When a Ga atom (bonded to 5 O; 3.67 Å from the defect) at an O vacancy (charge 0; the missing O was bonded to 3 Ga; nearest metals Ga at 1.4 Å, Ga at 1.6 Å, Ga at 2.3 Å, Ga at 3.1 Å and Ga at 3.6 Å) in amorphous Ga2O3 is calculated with r2SCAN (remark: not checked against measurements; a learned potential made the glass; with the core hole its sign may differ), the initial-state Ga 1s core-level shift (CLS) from the mean Ga binding energy in the defect-free film is -0.32 eV and the ΔEB(Ga 1s, initial state) with respect to the same site in the defect-free cell is 0.02 eV. We ran RPBE//rev-vdW-DF2 on Al(CH3)3 adsorbed on Al-terminated θ-CuAl2(001) precovered with 3.8 (Cp) per nm² (surface cell area 1.83 nm²) (remark: the same calculation in rev-vdW-DF2 missed its lab check on clean surfaces; the surface itself rearranges; the search may have missed a lower arrangement of the layer) and found that its energy of adsorption (negative = exothermic) is 0.01 eV. When gaseous Ni(CH3O)2 is calculated with ωB97X-D3(BJ), the dipole moment μ is 0.04 D. We ran B3LYP-D4/C-PCM on OH⁻-mediated W–O bond scission in the WO3 model cluster WO2(OH)-OWO2OH in water (microsolvated by 4 additional H2O, c(etchant) = 1 mol/L, bond hydrolysis) (remark: this method missed its lab check; the metal has fewer neighbors than in many solids, so may react far more easily than its film; the metal may hold too few waters; ωB97M-V's barriers on metals are below measured ones; forms with a further bridge, which can be much lower, were left out) and found that its free energy difference at 25 °C between the two points that fix the ωB97M-V barrier (upper minus lower) is 53.8 kJ/mol. We ran r2SCAN on r2SCAN+rVV10 geometries on a Si atom (in SiH; bonded to H, and to 3 O of the surface) of the adsorbed product of the step O-H* + (O)2SiHCl* → (O)3SiH* + HCl (earlier: SiHCl3 binds at O-H and loses Cl as HCl, then the grafted group loses Cl as HCl to another O-H) on hydroxyl-covered (0001) face of alpha-Al2O3 bearing 15.3 bridged OH groups per square nanometre (at a coverage of 0.73/nm²) (remark: the product may have lower forms) and found that its Bader effective charge of silicon in the ground state is 3.07 e, its Bader charge on Si in the core-hole state, including the charge of the hole is 2.97 e and its Bader electrons gained by the adsorbate upon core-hole creation (overestimates the charge transfer) is 0.62. When the Sc–Si complex (Sc_Hf–Si_Hf) in ordered Hf0.5Zr0.5O2 (Pc, #7) (polar orthorhombic phase, Hf and Zr in alternate (001) planes, charge 0, spin 1/2, about C1 symmetry, nucleus: Sc with 7 O at 2.04 to 2.80 Å, part of the defect, 2.8 Å from the atom with the most spin) is calculated with HSE06 (remark: transition-metal guests' couplings missed their lab check; a lower, rearranged state exists), the a_iso(⁴⁵Sc) is -2.99 MHz and the ⁴⁵Sc dipolar hyperfine coupling constant T (A∥ = a_iso + 2T) is 0.70 MHz. We ran transition-state theory on HSE06-D3(BJ)//r2SCAN+rVV10 on the reaction Si3H8(g) → Si3H7* + H* (dissociative adsorption) at two bonded surface atoms (bare Ge and bare Ge) on otherwise hydrogen-covered germanium (110) surface (1.36 nm² surface cell) (remark: r2SCAN+rVV10 missed its lab check on barriers; a lower path may exist) and found that its base-10 logarithm of the per-site rate (s⁻¹, per free site) of barrier crossing from the gas at 1 Torr and 300 °C is -1.3, its base-10 logarithm of the per-site rate (s⁻¹, per free site) of barrier crossing from the gas at 1 Torr and 400 °C is -1.0, its base-10 logarithm of the per-site rate (s⁻¹, per free site) of barrier crossing from the gas at 1 Torr and 500 °C is -0.8, its log10(k/s⁻¹) from the adsorbed state at 300 °C is 4.4, its log10(k/s⁻¹) from the adsorbed state at 400 °C is 5.5 and its log10(k/s⁻¹) from the adsorbed state at 500 °C is 6.4. We ran PBEsol on HSE06 geometries on the O–Si complex (O_As–Si_As) in zincblende gallium(III) arsenide (F-43m, #216) (charge -1, spin 1/2, about C1 symmetry, nucleus: As with 4 Ga at 2.44 to 2.47 Å, 2.47 Å from the atom with the most spin) (remark: this charge is never the stable one; the sign means little, as η is near 1) and found that its quadrupole coupling constant e²qQ/h of ⁷⁵As is -18.3 MHz. When As on Si's site next to Te on Si's site in diamond cubic Si (Fd-3m) (in its lowest form at each charge) is calculated with HSE06, the ΔV_rel (q = +1, EF = EV) is 15.0 Å3, the V_rel (q = +1, EF = CBM) is 12.2 Å3, the strain derivative of the defect formation energy, dE_f/dε, for biaxial tension in the (001) plane, q = +1, EF at the VBM is -115 meV/%, the dE_f/dε for uniaxial stress ∥ [110] (ε > 0 in tension, q = +1, EF = E_VBM, min. over orientations) is -80 meV/% and the upper limit over orientations of the formation energy vs. tensile strain slope, uniaxial stress along [110], charge +1, Fermi energy at the valence band edge is -28 meV/%. We ran harmonic transition-state theory on r2SCAN+rVV10//rev-vdW-DF2 on the reaction Ir(C2H4)2(acac)* → Ir(C2H4)2* + acac* on Ir(111) precovered with 5.6 NH per nm² (1.61 nm² cell, acac: acetylacetonate) (remark: the same calculation in rev-vdW-DF2 missed its lab check on clean surfaces' barriers; the layer has a lower arrangement that the search missed; the search may have missed a lower arrangement of the layer; may be too fast, as any rise to the separated fragments isn't counted) and found that its log10 of the forward rate coefficient in s⁻¹ at 200 °C is 8.0, its log10 of the forward rate coefficient in s⁻¹ at 300 °C is 8.9, its log10 of the forward rate coefficient in s⁻¹ at 400 °C is 9.6 and its log10 of the reactive sticking coefficient at 300 °C, neglecting site blocking by the layer is 0.0. We ran r2SCAN+rVV10 with HSE06 band edges on Ta in an interstitial position (Ta_i) in rhombohedral bismuth(III) telluride (R-3m, #166) (dopant-favourable growth limit, μ_Ta − μ_Ta(elemental) = -0.38 eV) (remark: a lower state may be missing; not checked against measurements) and found that its charge-state +4 formation energy (EF at the VB maximum) is 0.32 eV, its charge-state +3 formation energy (EF at the VB maximum) is 0.60 eV, its charge-state +2 formation energy (EF at the VB maximum) is 1.21 eV, its charge-state +1 formation energy (EF at the VB maximum) is 2.02 eV, its charge-state -1 formation energy (EF at the VB maximum) is 4.01 eV and its formation energy for EF in the middle of the band gap is 1.87 eV. When the reaction Ir(acac)(CO)* → Ir(CO)* + acac* on Si-terminated IrSi(011) (axes b < a < c) (acac: acetylacetonate) is calculated with rev-vdW-DF2 (remark: this method missed its lab check; DFT didn't follow the whole path), the ETS − EIS, with the adsorbed reactant as initial state is 0.36 eV. We ran LAK on r2SCAN geometries on an H atom (neighbours Ga at 1.60 Å (which has 3 O), Ga at 2.02 Å (3 O); nearest O at 2.60 and 2.70 Å) at an O vacancy holding one H (charge 0; as H on metal; the missing O was bonded to 2 Ga and 2 Zn; nearest metals Ga at 1.7 Å, Ga at 1.9 Å, Zn at 2.2 Å, Zn at 2.4 Å and Zn at 3.5 Å) in amorphous Ga-Zn mixed oxide with a molar Ga-to-Zn ratio of 1:1 (remark: a learned potential made the glass; this form is never the stable one in HSE06) and found that its s-projected atomic spin population (PAW sphere) is 0.017 electrons. When a SnSSe (Se-Sn-S from the bottom) on ZrSe2 bilayer in AbC BcA stacking (stacking listed bottom to top, anions in uppercase, layers strained to a common in-plane lattice constant) is calculated with HSE06 on r2SCAN+rVV10 geometries (remark: not checked against measurements), the theoretical band gap is 1.00 eV. When monoclinic Hf0.75Zr0.25O2, space group P21/c, with Ge substituted on 6.25% of the cation sublattice (fully relaxed Hf23Zr7Ge2O64 supercell, one special quasi-random structure) is calculated with r2SCAN+rVV10, the average AIM (Bader) charge of Ge is 2.52 e, the average AIM (Bader) charge of Hf is 2.72 e, the average AIM (Bader) charge of Zr is 2.69 e and the average AIM (Bader) charge of O is -1.35 e. When randomly distributed Al vacancies in Al3Y (P63/mmc, #194) (Al-site fraction 8%, overall site fraction 6.2/100) is calculated with LDA on PBEsol geometries, the electronic density of states at the Fermi energy, N(EF) is 0.43 states/(eV atom). We ran r2SCAN+rVV10 on the reaction F* + SiMe3* → SiMe3F (ligand's removal by a reducing agent's fragment; following SiMe3F → SiMe3* + F*; the grafted Si is bonded to three W of the surface) on clean tungsten (110) surface (1.13 nm² surface cell) (remark: other bonds change too) and found that its change in zero-point energy on reaction to the separated products is 0.04 eV. We ran PBEsol on a Ni substitutional on Si (Ni_Si) in 4H-silicon carbide (P63mc, #186) (4H polytype, hexagonal silicon site, q = -2, 2 unpaired spins) (remark: from a small supercell, whose images affect the defect strongly; the force constants are rough; sensitive to a small gap between the defect's levels) and found that its longitudinal force constant ΦL(Ni–C) for the 4 C atoms nearest to Ni is 6.7 eV/Å². When Hf0.5Zr0.5O2 in the tetragonal P42/nmc structure with Sr replacing 3.12% of the cations, charge-balanced by vacancies on 1.56% of the O sites (0% biaxial strain relative to the polar phase's (111) plane, lowest-energy orientation for this phase, one Zr16Hf15SrO63 SQS cell) is calculated with r2SCAN+rVV10, the effective CN of Sr is 7.1, the average length of bonds to Sr is 2.462 Å and the average length of bonds to Hf is 2.130 Å. When an F atom (in F5Mo; bonded to Mo, and to Zn of the surface; F-Mo 2.09 Å, F-surface Zn 1.94 Å) of reacted MoF6 (split into F5MoO (with O from the slab, on Zn) and F (on Zn)) on bare wurtzite ZnO(10-10) (coverage 0.75 per nm²) is calculated with PBEsol ΔSCF on r2SCAN+rVV10 geometries (remark: not checked against measurements; other products may be lower), the F 1s binding energy minus that of F bonded to Mo in gaseous MoF6 is -3.44 eV. We ran r2SCAN on P on C's site with added H near the interface of SiO2 on 4H-SiC(11-20) (2.1 Å into the 4H-SiC from interface 1) (remark: one site in one model; a metastable level in HSE06; the same calculation in HSE06 missed its lab check) and found that its defect level (-1/-2) above EV of 4H-SiC is 2.45 eV. We ran binary-encounter-Bethe (BEB) theory on G0W0 levels//ωB97X-D3(BJ) on gaseous VF4 (name: vanadium tetrafluoride) (remark: not checked against measurements; a structure keeps a stray imaginary mode) and found that its total electron-impact ionization cross section at 100 eV is 7.78 Å², its total electron-impact ionization cross section at 200 eV is 7.32 Å², its total electron-impact ionization cross section at 500 eV is 4.95 Å² and its total electron-impact ionization cross section at 1000 eV is 3.18 Å². When inward diffusion of H at the Si-terminated C49-TiSi2(021) surface (axes a < c < b, the most weakly bound atom of an adsorbed layer of 9.8 H atoms/nm² (8 per cell), with the others left on the surface, from its most stable site up to 2.37 Å deep to that 2.37 to 4.73 Å deep) is calculated with rev-vdW-DF2 (remark: not checked against measurements; the real surface would probably be partly covered by its own adatoms; metastable, as a structure with another adatom moved lies lower; a lower minimum on the outer side makes the barrier from there higher; the saddle leads to a state with another adatom moved; not the effective barrier, as the route passes a lower minimum that would trap the atom), the transition-state energy relative to the initial state, excluding zero-point energy is 0.18 eV. When the reaction Ta-O + H2S → Ta-SH + H-O of one molecule with one Ta-O bond in Ta2O5 (amorphous) (site selected as typical, Ta–O distance 2.02 Å, first shell of 6 O for the attacked Ta and 2 Ta for the leaving O, Ta–O–Ta = 167°) is calculated with PBE0-D3(BJ) on r2SCAN+rVV10 geometries (remark: a learned potential made the glass; the attacked bond doesn't fully break), the theoretical Γ-point band gap of the cell at the transition state is 4.34 eV and the theoretical cell bandgap at the Γ point after the reaction is 4.72 eV. When polar orthorhombic Hf0.75Zr0.25O2 (space group 29) with cation-site Ba at 6.25% and compensating O vacancies on 3.12% of the O sublattice (σ = 0, Hf23Zr7Ba2O62 SQS (one configuration), monodomain, direction 1 = longest axis, direction 3 = +P defined from the fluorite structure) is calculated with r2SCAN+rVV10, the e33^clamped-ion is 0.54 C/m², the relaxed-ion minus clamped-ion piezoelectric constant e33 is -2.07 C/m² and the frozen-ion elastic constant C33 is 413 GPa. When one Re adatom on free-standing monolayer h-BN with a four-atom hole (one N and its three neighbours) whose 6 rim atoms each carry one H (at its adsorption site) is calculated with r2SCAN+rVV10 (remark: this method missed its lab check), the normal distance to the central plane of the 2D layer is 2.94 Å. We ran TASK on r2SCAN geometries on MgZnO2 (Pmc21) with 6.25% of the Zn sites occupied by Ce (1.3×10²¹ cm⁻³) (ordered alloy, periodically repeated neutral dopants, lattice constants fixed at the undoped r2SCAN values, no SOC) (remark: not checked against measurements) and found that its spectral weight of the unfolded band at the Fermi surface is 73 %, its projection of the band onto Ce atoms at the Fermi surface is 25 % and its pre-doping band weight on the replaced atom at EF is 2.1 %. When the (11-20) surface plane of zirconium diboride (ZrB2) (P6/mmm, #191) (AlB2-type structure, 15.8 Å thick slab, stepped surface, 5.49 × 7.10 Å cell, one of the two faces, B atom 0.95 Å below the topmost atom) is calculated with r2SCAN, the Bader charge is -0.69 e and the closest B–B separation is 1.672 Å. We ran LAK on r2SCAN geometries on an O atom (bonded to 2 In, 1 Ga and 1 Zn; 3.47 Å from the defect) at an O vacancy holding one H (charge -1; as H on metal; the missing O was bonded to 2 Ga; nearest metals Ga at 1.9 Å, Ga at 2.3 Å, Zn at 2.6 Å, Ga at 2.9 Å and Zn at 3.0 Å) in In-Ga-Zn oxide (amorphous, 1:4:1 metal atomic ratio) (remark: such values missed their lab check; a learned potential made the glass; metals trap two of the electrons, and in HSE06 such forms are almost never as stable as charge +1) and found that its electric quadrupole coupling constant C_Q of the O-17 nucleus is -3.21 MHz. We ran RPBE//rev-vdW-DF2 on the reaction Ta((CH3)3CN)(N(CH3)2)3* → Ta(CH3C(CH2)(CH3)N)(N(CH3)2)3* + H* on N-terminated ε-TaN(10-11) (remark: this method puts whole depositions too far uphill) and found that its energy of reaction with all species adsorbed separately is -0.53 eV. When an O atom (bonded to 4 Zn; 3.56 Å from the defect) at interstitial H (charge -1; as a hydroxyl; nearest metals Zn at 2.3 Å, Zn at 2.5 Å, Zn at 2.5 Å, Zn at 2.5 Å and In at 2.8 Å) in amorphous In-Zn mixed oxide with a molar In-to-Zn ratio of 1:5 is calculated with r2SCAN (remark: not checked against measurements; a learned potential made the glass; it may ionize in a larger cell; metals trap two of the electrons, and in HSE06 such forms are almost never as stable as charge +1; includes a lasting rearrangement of the glass; without the cell's charged background, about 0.2 eV higher per unit of positive charge; with the core hole its sign may differ), the initial-state O 1s core-level shift (CLS) from the mean O binding energy in the defect-free film is 0.28 eV and the ΔEB(O 1s, initial state) with respect to the same site in the defect-free cell is 0.01 eV. When a N substitutional on O (N_O) in B1 magnesia (total magnetic moment 2 μB for q = +1 and 1 μB for q = 0) is calculated with HISS (remark: such values missed their lab check), the Franck–Condon shift dFC in charge state +1, from the geometry of charge state 0 is 1.29 eV, the Huang–Rhys factor S for relaxation in charge state +1 from the geometry of charge state 0 is 19, the effective harmonic phonon energy of the q = +1 potential energy curve in the +1/0 configuration coordinate diagram is 59 meV, the Franck–Condon shift dFC in charge state 0, from the geometry of charge state +1 is 1.39 eV, the Huang–Rhys factor S for relaxation in charge state 0 from the geometry of charge state +1 is 20 and the effective harmonic phonon energy of the q = 0 potential energy curve in the +1/0 configuration coordinate diagram is 62 meV.